First-principles data

crystal  symmetry  method  result
ordered Hf0.5Ti0.5Nb  F-43m  r2SCAN  unscreened plasma energy of free electrons 5.79 eV; lowest plasmon 9.95 eV; plasmonic quality −ε1/ε2 at 633 nm 0.32; sunlight absorbed by an opaque piece 37 %; daylight through a 10 nm film 34 %; mean interband ε2 from 800 to 2500 nm 38
Zr4Ti3Co2  C2/m  r2SCAN  unscreened plasma energy of free electrons 2.58 eV; least unscreened plasma energy over polarisations 1.98 eV; lowest plasmon 16.35 eV; plasmonic quality −ε1/ε2 at 633 nm 0.02; sunlight absorbed by an opaque piece 39 %; daylight through a 10 nm film 19 %
SrRh2Zn2B  P4/mmm  r2SCAN  unscreened plasma energy of free electrons 3.86 eV; least unscreened plasma energy over polarisations 3.80 eV; lowest plasmon 13.87 eV; plasmonic quality −ε1/ε2 at 633 nm 0.10; sunlight absorbed by an opaque piece 51 %; daylight through a 10 nm film 37 %
BaCu3  Pmmn  r2SCAN  unscreened plasma energy of free electrons 4.12 eV; least unscreened plasma energy over polarisations 2.25 eV; lowest plasmon 7.09 eV; plasmonic quality −ε1/ε2 at 633 nm 0.83; sunlight absorbed by an opaque piece 38 %; daylight through a 10 nm film 42 %
Zr2AuAl  I4/mmm  r2SCAN  unscreened plasma energy of free electrons 5.18 eV; least unscreened plasma energy over polarisations 4.21 eV; lowest plasmon 15.07 eV; plasmonic quality −ε1/ε2 at 633 nm 0.04; sunlight absorbed by an opaque piece 42 %; daylight through a 10 nm film 34 %
Ca2Pt4GaGe3  P-4m2  r2SCAN  unscreened plasma energy of free electrons 4.57 eV; least unscreened plasma energy over polarisations 2.64 eV; lowest plasmon 14.20 eV; plasmonic quality −ε1/ε2 at 633 nm 0.78; sunlight absorbed by an opaque piece 35 %; daylight through a 10 nm film 37 %
CoRh2Al8  Immm  r2SCAN  unscreened plasma energy of free electrons 3.71 eV; least unscreened plasma energy over polarisations 3.20 eV; lowest plasmon 17.79 eV; sunlight absorbed by an opaque piece 46 %; daylight through a 10 nm film 24 %; width of hyperbolic range 0.00 eV
ScMg16Al12  I-43m  r2SCAN  unscreened plasma energy of free electrons 3.98 eV; lowest plasmon 13.14 eV; plasmonic quality −ε1/ε2 at 633 nm 1.2; sunlight absorbed by an opaque piece 20 %; daylight through a 10 nm film 12 %; mean interband ε2 from 800 to 2500 nm 78
Y2Zn3In3  Pmmm  r2SCAN  unscreened plasma energy of free electrons 5.24 eV; least unscreened plasma energy over polarisations 4.88 eV; lowest plasmon 12.55 eV; plasmonic quality −ε1/ε2 at 633 nm 0.37; sunlight absorbed by an opaque piece 34 %; daylight through a 10 nm film 15 %
TiNb2Au  P4mm  r2SCAN  unscreened plasma energy of free electrons 4.41 eV; least unscreened plasma energy over polarisations 4.11 eV; lowest plasmon 12.51 eV; plasmonic quality −ε1/ε2 at 633 nm 0.20; sunlight absorbed by an opaque piece 36 %; daylight through a 10 nm film 20 %
KTl2IrBr8  P2/m  r2SCAN+rVV10  unscreened plasma energy of free electrons 1.28 eV; least unscreened plasma energy over polarisations 1.13 eV; lowest plasmon 0.66 eV; width of clear window above plasmon 0.11 eV; sunlight absorbed by an opaque piece 82 %; daylight through a 10 nm film 79 %
Ba5Au2O2  C2/m  r2SCAN+rVV10  unscreened plasma energy of free electrons 1.92 eV; least unscreened plasma energy over polarisations 1.83 eV; plasmonic quality −ε1/ε2 at 633 nm 0.51; sunlight absorbed by an opaque piece 55 %; daylight through a 10 nm film 72 %; width of hyperbolic range 0.00 eV
YAu2Ge  Cmcm  r2SCAN  unscreened plasma energy of free electrons 3.70 eV; least unscreened plasma energy over polarisations 2.90 eV; lowest plasmon 12.99 eV; sunlight absorbed by an opaque piece 46 %; daylight through a 10 nm film 17 %; width of hyperbolic range 0.00 eV
LaY3Pd12  P4/mmm  r2SCAN  unscreened plasma energy of free electrons 4.29 eV; least unscreened plasma energy over polarisations 4.15 eV; lowest plasmon 1.01 eV; width of clear window above plasmon 0.00 eV; sunlight absorbed by an opaque piece 52 %; daylight through a 10 nm film 20 %
Ba2CuAu6Ga  R-3m  r2SCAN  unscreened plasma energy of free electrons 4.17 eV; least unscreened plasma energy over polarisations 3.29 eV; lowest plasmon 9.27 eV; plasmonic quality −ε1/ε2 at 633 nm 0.01; sunlight absorbed by an opaque piece 42 %; daylight through a 10 nm film 29 %
Y3Pd7Ge4  C2/m  r2SCAN  unscreened plasma energy of free electrons 2.81 eV; least unscreened plasma energy over polarisations 2.54 eV; lowest plasmon 13.86 eV; plasmonic quality −ε1/ε2 at 633 nm 0.04; sunlight absorbed by an opaque piece 44 %; daylight through a 10 nm film 29 %